| Compound | Symmetry | Method | Mean atomic volume [Å3/atom] |
|---|---|---|---|
| K3LuNb2O8 | P-3m1 | r²SCAN | 17 |